We ran r2SCAN meta-GGA on a neutral Se vacancy in Sc5GeSe5 (C2/m) and found that its change of the net moment by a vacancy is 0.00 μB.
We ran r2SCAN meta-GGA on InAuGd (P$\bar{6}$2m) and found that its bulk modulus is 91 GPa.